First-principles data

Task: estimate the RPBE on r²SCAN geometries result for the recoil ejection of F from the surface of surface obtained by adding 6.8 HF units per nm² to clean Si(100) with p(2×2) dimer buckling (kick along the outward normal to the F atom, which has 1 F-Si bond to the surface and is outermost, 1.18 nm² cell at 0 K) (remark: the same calculation in r2SCAN missed its lab check on differences between elements' cohesive energies).
Answer: unrelaxed removal energy of neutral F (all atoms fixed) 6.41 eV